DFT results

dissociation of adsorbed CH2 into adsorbed CH and H on I-precovered Ir(111) (5.8 I atoms per nm²), simulation cell of 1.03 nm² in the surface plane by rev-vdW-DF2 (remark: not checked against measurements; an adsorbed state may be short-lived) -> reaction energy at infinite separation of the adsorbed species -0.65 eV
the reaction MoOI4* → MoOI3* + I* on Si-terminated hexagonal MoSi2(10-11) by rev-vdW-DF2 (remark: this method puts whole depositions too far uphill; the surface itself rearranges) -> reaction energy at infinite separation of the adsorbed species -1.06 eV